First-principles data

LAK on r²SCAN geometries run on α-Ga₂O₃ (R-3c) with 1.56 at.% of the Ga sublattice occupied by Ta (6.5×10^20 cm^-3), neutral dopant array, unrelaxed cell (undoped r2SCAN lattice), site symmetry 1, SOC off (remark: the same calculation in HSE06 missed its lab check; another form is close in energy, and other methods may prefer it) finished: theoretical electron-induced band gap change in the pristine host (jellium model, equal carrier density) = -0.007 eV, m*e,opt of the undoped host at matched carrier density with jellium compensation = 0.376 m_0, unscreened plasma frequency of the undoped host with the same number of electrons in a jellium background = 1.54 eV
r2SCAN meta-GGA run on α-Al₂O₃ (R3̄c, rhombohedral), silver-on-aluminum substitution (AgAl), N↑ − N↓ equivalent to 1 μB at q = +1 and 2 μB at q = 0 (remark: such values missed their lab check) finished: FWHM at 0 K of the luminescence from electron capture by a centre of charge +1 = 0.67 eV
r2SCAN meta-GGA run on amorphous In-Zn-O with In:Zn = 5:1, O atom (bonded to 4 In; 3.44 Å from the defect) at interstitial H (charge +1; as a hydroxyl; nearest metals Zn at 2.5 Å, In at 2.6 Å, In at 2.7 Å, In at 2.9 Å and In at 3.1 Å) (remark: such values missed their lab check; a learned potential made the glass) finished: NQCC C_Q for ¹⁷O = -2.29 MHz, η (EFG) = 0.52
r²SCAN+rVV10 run on hydroxylated (101) face of α-cristobalite SiO₂ with 4.9 OH nm⁻² present as single silanols, band of the Hf-O stretch of OH bonded to Hf and Ta (mixed with the Ta-O stretch of OH bonded to Hf and Ta; one mode per cell) at the reacting site after the step Ta-O-H* + HfCl4 → Ta-O-HfCl3* + HCl (earlier: TaCl5 binds at O-H and loses Cl as HCl, then H2O replaces the grafted group's Cl with OH, releasing HCl (four times)), simulation cell of 1.6 nm² (remark: such values missed their lab check in r2SCAN+rVV10; the product may have lower forms) finished: harmonic vibrational frequency = 437 cm-1, harmonic frequency with H replaced by D = 398 cm-1
DD-r²SCAN run on β-Si₃N₄ (P6₃/m, hexagonal), carbon–germanium complex (CSi–GeSi), total spin moment of 0 μB in the 0 charge state and 1 μB in the -1 charge state, with a metastable structure in the 0 charge state finished: ΔQ in the one-dimensional configuration coordinate diagram (0/-1) = 3.44 amu^½ Å, largest single-atom relaxation between charge states 0 and -1 = 0.50 angstrom
transition-state theory on ωB97M-V//r²SCAN+rVV10 with a CCSD(T) cluster correction run on (2×1) phase of H-covered Ge(001), reaction Ge2H6(g) + H* → GeH3* + GeH4(g) (exchange with a surface group; the molecule's Ge atom gives one of its own H atoms to the leaving group, and takes the surface's) at a surface Sn atom next to Ge, surface supercell of 2.56 nm² (remark: not checked against measurements; a lower path may exist) finished: log10 of the rate in s⁻¹ per unoccupied site for gas-phase reactant at 1 Torr crossing the barrier at 300 °C = -9.0, log10 of the rate in s⁻¹ per unoccupied site for gas-phase reactant at 1 Torr crossing the barrier at 400 °C = -7.2, log10 of the rate in s⁻¹ per unoccupied site for gas-phase reactant at 1 Torr crossing the barrier at 500 °C = -5.8, lg(k/s⁻¹), adsorbed state → TS, at 300 °C = -1.6, lg(k/s⁻¹), adsorbed state → TS, at 400 °C = 0.7, lg(k/s⁻¹), adsorbed state → TS, at 500 °C = 2.4
r²SCAN on HSE06 geometries run on hexagonal La₂O₃, fluorine–vacancy complex (FO–VO), charge -1, spin 1, on the O site with 6 La at a mean 2.73 Å and the O site with 4 La at a mean 2.39 Å, about Cs symmetry finished: total spin population on the F atoms = 0.03 electrons, total spin population on the La atoms = 1.33 electrons, total spin population on the O atoms = 0.64 electrons
r²SCAN on HSE06 geometries run on monoclinic HfO₂, tellurium-on-oxygen substitution (TeO), charge -1, spin 1/2, on the O site with 3 Hf at a mean 2.08 Å, about C1 symmetry, nucleus: O with 4 Hf at 2.10 to 2.27 Å, 2.1 Å from the atom with the most spin finished: ¹⁷O quadrupole coupling constant = -0.47 MHz, spin density integrated over the atom's Voronoi cell = 0.074 electrons
r2SCAN meta-GGA run on an O vacancy with added S near the interface of amorphous Al2O3 on amorphous In3GaZn2O8, 0.4 Å into the amorphous In3GaZn2O8 from interface 1 (remark: one site in one model; a metastable level in HSE06; the glass itself may hold the carrier; the passivant doesn't stay bonded at the defect; includes a wider rearrangement of the stack; an unsure charge correction; its depth differs with its charge; the same calculation in HSE06 missed its lab check) finished: defect level (+6/+5) above EV of a-In₃GaZn₂O₈ = 1.18 eV
r²SCAN+rVV10 run on HfO₂:(Ca,Nb) in the polar Pca2₁ phase, on 6.25% and 12.5% of cation sites respectively, fully relaxed, one Hf₂₆Nb₄Ca₂O₆₄ SQS, uniform switching through the tetragonal P4_2/nmc structure (remark: the tetragonal structure is distorted) finished: volume per cation site (TS) = 33.44 Å³, theoretical VBM–CBM gap (at the transition state) = 3.46 eV
HSE06-D3(BJ)//r²SCAN+rVV10 run on F/Si(110) at a coverage of one F on every top-layer Si atom, etch step (*Si)(*SiF)2SiF + Cl2(g) → (*Si)(*SiF)SiClF + *SiClF (Cl2 breaking the Si-Si chain bond), in-plane cell area of 1.25 nm² (remark: not checked against measurements) finished: E_ads of the reactant (negative if bound) = -0.22 eV, reaction energy ΔEr (product relative to isolated reactants) = -1.55 eV
rev-vdW-DF2 run on reaction Si₃H₈* + I* → SiH₃SiH₂SiH₂* + HI* on Si-terminated TaSi₂(101̄2) precovered with 6.5 I per nm², A = 1.53 nm² (remark: not checked against measurements; the surface itself rearranges; an adsorbed state may be short-lived; it may split as it lands; the search may have missed a lower arrangement of the layer) finished: ΔrE for separately adsorbed species = 0.88 eV
LAK with a full core hole on r²SCAN geometries run on amorphous In-Zn-O with In:Zn = 1:5, O atom (neighbours Zn at 1.99 Å (which has 4 O), Zn at 2.00 Å (4 O), Zn at 2.06 Å (4 O), In at 2.08 Å (5 O)), undefected host, quenched structure no. 3, broadening width 1 eV, energies corrected to reproduce the experimental peak in ZnO (remark: such values missed their lab check; a learned potential made the glass) finished: X-ray absorption onset E_onset at the O K edge (0.25 Mb criterion) = 531.63 eV, center of mass of the O K-edge XAS spectrum between 528 and 548 eV = 538.36 eV, O K-edge XANES peak energy (peak 1 of 3) = 534.7 eV, photon energy of O K-edge absorption peak 2 of 3 = 537.9 eV, energy of the 3rd of 3 absorption maxima at the oxygen K edge = 546.8 eV
RPBE + Boltzmann transport run on Lu₂Ni₂Al (Immm, orthorhombic) (remark: the same calculation in r2SCAN missed its lab check) finished: a-axis electron mean free path at 295 K, ρλ/ρph = 7.79 nm, electron mean free path in the b direction at 295 K, as the ρλ product over the electron-phonon resistivity = 5.69 nm, phonon-limited electron mean free path at 295 K along the c axis, calculated as ρλ divided by the phonon-limited resistivity = 5.41 nm, current-weighted electron mean free path along the a axis at 295 K = 8.31 nm, current-weighted electron mean free path along the b axis at 295 K = 6.38 nm, current-weighted electron MFP along c at 295 K = 6.04 nm
HSE06 hybrid DFT run on β-Ga₂O₃, beryllium–sulfur complex (BeGa–SO), charge state 0, S = 1/2, at the Ga site coordinated by 4 O (average distance 1.84 Å) and the O site coordinated by 3 Ga (average distance 1.91 Å), approximately Cs symmetry (remark: this charge is never the stable one) finished: total spin population on the Be atoms = 0.01 electrons, total spin population on the Ga atoms = 0.00 electrons, total spin population on the O atoms = 0.26 electrons, total spin population on the S atoms = 0.74 electrons
HSE06 on r²SCAN geometries run on GaP (F4̄3m, cubic), Si substituting for Ga at the Ga core of a 90° Shockley partial, Burgers vector 1/6⟨112⟩, line along ⟨110⟩, glide plane (111), core structure: glide set, with the double-period reconstruction, one defect per 15.4 Å of line (remark: not checked against measurements) finished: thermodynamically stable defect charge state at the core, midgap Fermi level = 1 e, most stable charge state in the bulk with the Fermi level at mid-gap = 1 e
TASK on r²SCAN geometries run on cubic ZnS (F-43m) with I on 3.12% of the S sites (8.0×10²⁰ cm⁻³), periodic array of neutral dopants, at the undoped r2SCAN lattice, no spin-orbit coupling (remark: not checked against measurements) finished: dopant-induced shift of the lowest CBM sublevel = -0.131 eV, Bloch spectral weight of the lowest-lying level of the split CB edge = 84 %, change in energy on doping of the second-lowest level arising from the conduction band edge splitting = 0.460 eV, spectral weight (split conduction band edge, 2nd-lowest level) = 13 %
HSE06-D3(BJ)//r²SCAN+rVV10 run on bare AlN(101̄0), neutral B atom on Al's site, surface supercell of 1.23 nm² (remark: r2SCAN+rVV10 missed its lab check) finished: ΔE_seg from layer 6 to the surface layer, negative when the atom prefers the surface layer = -2.30 eV, ΔE_seg(L6→L2), negative for favourable segregation = -0.54 eV, 6th-to-3rd-layer segregation energy, negative when segregation is favoured = -0.12 eV, energy change on moving the atom from the sixth to the fourth layer = -0.12 eV
RPBE run on 2H-WSe2 (P63/mmc), N on Se's site next to N on Se's site, 2H polytype, at the measured lattice, charge 0, Cs symmetry, local vibrational mode: the 2nd highest of 8, shared by the defect's N and N finished: harmonic frequency = 580 cm-1
ωB97M-V/C-PCM//B3LYP-D4 run on Si–Si bond scission in SiH₃-SiH₃ (Si cluster model) by aqueous OH⁻, without additional explicit water molecules, etchant 1 mol L⁻¹, associative route (remark: this method missed its lab check; the vibrations don't confirm a saddle; with so few waters the barrier may be far off) finished: Gibbs energy of activation at 25 °C taken as the largest increase from the reactants or any preceding minimum = 18.6 kJ mol⁻¹, per-bond log10 TST rate (rate in s⁻¹) for 1 M etchant at T = 25 °C = 9.5
r²SCAN+rVV10 run on clean Ir(111) surface, gain peak (mostly the C-H stretch of CH bonded to two C and Ir; the lower in wavenumber of 2 such) in the infrared difference spectrum (after less before, reacting groups only, field normal to the surface, 20 cm-1 line width) of the step RuCp2 → Ru(C5H5)* + C5H5*, simulation cell of 1.0 nm² (remark: not checked against measurements; the product may have lower forms) finished: gain in integrated IR intensity per cell, taken as that of one line of matching height = 1.0 km/mol
DD-RSH-CAM run on Mg3CdTe4 (P-43m), Ir on Cd's site, an ordered alloy finished: minimum Ir–Te interatomic distance in charge state +2 = 2.53 angstrom, displacement of Ir from the lattice site in charge state +2 = 0.10 angstrom, minimum Ir–Te interatomic distance in charge state -1 = 2.66 angstrom, displacement of Ir from the lattice site in charge state -1 = 0.30 angstrom
harmonic transition-state theory on rev-vdW-DF2 run on the reaction SiI3OCH(CH2N(CH3)2)(CH3)* → dmap* + SiI3* on Ni/Si-terminated NiSi(010) (axes b < a < c), dmap: 1-dimethylamino-2-propoxide (remark: this method missed its lab check on barriers; the path may rise further; it probably has a faster way to split; only an estimate, as no saddle converged) finished: base-10 logarithm of the reactive sticking coefficient at 300 °C = 0.0
RPBE//rev-vdW-DF2 run on H₂ on (CH₃)₃CN-precovered Mo(321) (3.0 (CH₃)₃CN/nm²), A = 1.67 nm² (remark: the same calculation in rev-vdW-DF2 missed its lab check on clean surfaces; the layer rearranges into a higher form than its reference, and a lower one may exist; an adsorbed state may be short-lived; it may split as it lands; the layer has a lower arrangement that the search missed; the search may have missed a lower arrangement of the layer) finished: binding energy to the surface (negative if bound) = 0.37 eV